monoclinic ordered BiTeI₀.₇₅Cl₀.₂₅ (Cm)
functional: PET-OMat-S+D3(BJ) (machine-learned potential)
min. optical phonon freq. at Γ (imag. as negative): 17.79 cm⁻¹

KGeO3 (P4mm)
functional: SevenNet-0 (machine-learned potential)
E_f: -1.38 eV atom⁻¹

cubic I6 Li1 Rb2 Y1 (Fm-3m)
functional: DFT-PBEsol
E_f: -1.60 eV atom⁻¹

Ti2TaMo3 (P4mm)
functional: DFT-PBEsol
remark: without LO-TO splitting
maximum zone-center phonon frequency (no LO-TO splitting): 269 cm⁻¹

monoclinic ordered Ca₂PCl₀.₅Br₀.₅ (P2/m)
functional: DFT-PBEsol
harmonic mean of the directional hole effective masses: 0.685 m0
polycrystalline shear modulus in the Voigt-Reuss-Hill approximation: 23.39 GPa
Young's modulus (Voigt–Reuss–Hill average): 58.33 GPa
Poisson's ratio (Voigt–Reuss–Hill average): 0.247
polycrystalline longitudinal sound velocity: 5.021 km/s

tetragonal Ge2 Y1 (I4/mmm)
functional: HSE03
calculated band gap: 0.00 eV
lab value: Ge2 Y1 (phase not stated): band gap 0 eV (a metal, no gap)

trigonal Hf1 N3 Nb1 Zr1 (P3m1)
functional: PBEsol+DMFT
largest persistent d-electron local moment in the paramagnet: 0.102 μ_B
max. instantaneous d moment: 1.605 μ_B
mass enhancement factor: 1.055

orthorhombic Nb2 Pd3 Zn6 Zr1 (Imm2)
functional: DFT-r2SCAN
cell volume per atom: 15.4 Å^3/atom

CsRbTe2 (Pmc21), +1% biaxial strain in the (001) plane
functional: DFT-HSE06
maximum first-shell Rb–neighbour separation r_max: 4.415 Å

monoclinic Cu2 Hg1 In2 Se5 (Cm)
functional: r2SCAN+SOC
cell volume per atom: 25.5 Å^3/atom

orthorhombic Cd1 Ge6 W3 Zn2 (Fmmm)
functional: HSE12
D(E) averaged from about 0.4 eV below to about 0.4 eV above EF: 0.433 states/eV per atom

rhombohedral Cu3 Pt2 (R-3m), (0001) in-plane biaxial strain of +2.4%
functional: SevenNet-l3i5 (machine-learned potential)
cell volume per atom: 14.0 Å^3/atom

tetragonal C1 Pd1 Sc3 (I4/mcm)
functional: DFT-r2SCAN
cell volume per atom: 17.6 Å^3/atom

Li5BiF8 (C2/m)
functional: DFT-r2SCAN
min. optical phonon freq. at Γ (imag. as negative): -105.3 cm⁻¹
average high-frequency dielectric constant: 2.269
directionally averaged long-wavelength refractive index: 1.506

rhombohedral In1 O6 Sc1 Zn3 (R3m), P = 2 GPa
functional: DFT-PBEsol
remark: without LO-TO splitting
maximum zone-center phonon frequency (no LO-TO splitting): 679 cm⁻¹

monoclinic ordered Hg₀.₇₅Zn₀.₂₅S₀.₇₅Te₀.₂₅ (Pm)
functional: DFT-r2SCAN
remark: without LO-TO splitting
maximum zone-center phonon frequency (no LO-TO splitting): 299 cm⁻¹

tetragonal BaO₂
functional: r2SCAN+D4
calculated minimum direct band gap: 2.743 eV

monoclinic Cu1 O5 Se2 (C2/c)
functional: HISS
remark: not the ground state
net spin moment: 0.12 μ_B/atom

tetragonal Na2 O4 Si1 Sr1 (I-42m)
functional: DFT-PBEsol
Debye temperature from elastic constants: 366.4 K

AlB2N3 (Cmc21), at 12 GPa
functional: PET-MAD-S 1.6 (machine-learned potential)
lattice thermal conductivity (κxx + κyy + κzz)/3 at room temperature: 131.4 W/m-K
Tr(κL)/3 at room temperature with zero isotopic mass variance: 136.8 W/m-K

WCo2B4 (Immm)
functional: PET-OMat-S (machine-learned potential)
polycrystalline shear modulus in the Voigt-Reuss-Hill approximation: 162.2 GPa
Young's modulus (Voigt–Reuss–Hill average): 415.2 GPa
Poisson's ratio (Voigt–Reuss–Hill average): 0.280
polycrystalline longitudinal sound velocity: 7.323 km/s
shear sound speed (polycrystalline): 4.050 km/s
Debye temperature from elastic constants: 664.3 K

orthorhombic In3 Nb5 (Cmmm)
functional: DFT-r2SCAN
D_calc: 8.790 g cm⁻³
avg. NN distance rNN: 2.914 Å
a: 8.985 Å
lattice parameter b: 9.001 Å
unit cell dimension c: 3.780 Å
⟨d⟩ from the Nb site to its 12 NNs: 3.013 Å

Cs2TiBr6 (Fm-3m)
functional: r2SCANh
cell volume per atom: 34.9 Å^3/atom

tetragonal Ca1 Ni4 P2 Si1 (P4/mmm)
functional: DFT (LDA)
cell volume per atom: 12.8 Å^3/atom

NaCaLaF6 (P3), -2% biaxial strain in the (0001) plane
functional: DFT-r2SCAN
remark: without LO-TO splitting
maximum zone-center phonon frequency (no LO-TO splitting): 418 cm⁻¹

orthorhombic Mo1 Pd1 (Pmma)
functional: rMS-RPBEl
D(E) averaged from about 0.2 eV below to about 0.2 eV above EF: 0.774 states/eV per atom
Fermi velocity averaged over the Fermi surface: 3.867 10⁵ m/s

rhombohedral Bi1 In2 Se1 (R-3m)
functional: DFT-r2SCAN
bulk elastic modulus: 51 GPa

tetragonal ordered TiIn₀.₅Al₀.₅ (I-4m2)
functional: SCAN
D(E) averaged from about 0.2 eV below to about 0.2 eV above EF: 0.473 states/eV per atom
Fermi velocity averaged over the Fermi surface: 2.652 10⁵ m/s

gamma-SeO₂
functional: rVV10
calculated minimum direct band gap: 3.440 eV

trigonal In3 P1 Sb2 (P3m1)
functional: DFT-HSE06
bulk elastic modulus: 50 GPa

tetragonal Bi2 Br1 O4 Sc1 (P4/mmm)
functional: rMS-RPBEl
cell volume per atom: 17.0 Å^3/atom

chalcopyrite ZnSnP₂ (I-42d)
functional: B3LYP
cell volume per atom: 23.8 Å^3/atom